Simulation summary

Compound  Symmetry  Functional  Result
MgHf2Mo  P4/mmm  DFT-r2SCAN  N(EF) 0.72 per eV per atom
Zr3CS3  P21/m  DFT-r2SCAN  average volume of zirconium atoms by Bader partitioning 12.6 Å³; average volume of carbon atoms by Bader partitioning 15.7 Å³; average volume of sulfur atoms by Bader partitioning 24.9 Å³
Na4Pb  I4/m  DFT-HSE06  calculated band gap Eg 0.00 eV
NaCuF3  P21/c  r2SCAN+U  largest sphere-integrated spin magnetic moment 0.80 Bohr magnetons; average spin splitting within 1 eV below the valence band maximum 0.005 eV; splitting between spin-up and spin-down bands averaged over the bottom 1 eV of empty states 0.003 eV; relative energy of the lowest-lying non-altermagnetic spin structure (lowest altermagnet taken as zero) 1.2 meV per magnetic atom
sodium yttrium double carbonate (NaY(CO3)2)  C2/c  DFT-r2SCAN  number of 4d electrons per yttrium atom in filled states 1.2; occupied Y 4d band center relative to the valence band maximum -4.17 eV; number of 2p electrons per carbon atom in filled states 1.4; occupied C 2p band center relative to the valence band maximum -6.06 eV; number of 2p electrons per oxygen atom in filled states 4.8; occupied O 2p band center relative to the valence band maximum -3.20 eV
Rh2Zn3  P4/m  DFT-r2SCAN  number of 4d electrons per rhodium atom in filled states 8.8; mean energy of the filled rhodium 4d states measured from the Fermi level -2.19 eV; number of 3d electrons per zinc atom in filled states 10; mean energy of the filled zinc 3d states measured from the Fermi level -7.15 eV
Ir6Ga5Al  Immm  DFT-r2SCAN  formation energy -0.53 eV per atom
La12SnSi5  Immm  DFT-r2SCAN  formation energy -0.61 eV per atom
Ba3YFe2O9  P-3m1  r2SCAN+U  number of 5p electrons per barium atom in filled states 5.9; mean energy of the filled barium 5p states measured from the Fermi level -10.38 eV; number of 4d electrons per yttrium atom in filled states 1.4; mean energy of the filled yttrium 4d states measured from the Fermi level -2.87 eV; number of 3d electrons per iron atom in filled states 5.6; mean energy of the filled iron 3d states measured from the Fermi level -5.68 eV
La2Zn2Ga  C2/m  DFT-r2SCAN  minimum Zn–Zn interatomic distance 2.55 Å; closest Zn–Ga contact distance 2.59 Å; closest La–Zn contact distance 3.12 Å
BaCaAu2As2  P-3m1  DFT-r2SCAN  total DOS at the Fermi energy calculated with SOC 0.04 per eV per atom
HfTi2TaN4  P2/m  DFT-r2SCAN  hafnium 5d density of states at the Fermi energy per eV per hafnium atom 0.30; titanium 3d density of states at the Fermi energy per eV per titanium atom 0.90; tantalum 5d density of states at the Fermi energy per eV per tantalum atom 0.60; nitrogen 2p density of states at the Fermi energy per eV per nitrogen atom 0.11
KCrBrCl2  P4/mmm  DFT-HSE06  calculated band gap Eg 0.00 eV
Cs2UNp2S6  C2/m  r2SCAN+rVV10  atomic volume 32.4 A^3/atom
Li2Cu2HfS4  C2/m  DFT-HSE06  calculated band gap Eg 1.21 eV
CrNi6Al  P4/mmm  DFT-r2SCAN  average volume of chromium atoms by Bader partitioning 9.6 Å³; average volume of nickel atoms by Bader partitioning 12.1 Å³; average volume of aluminum atoms by Bader partitioning 5.1 Å³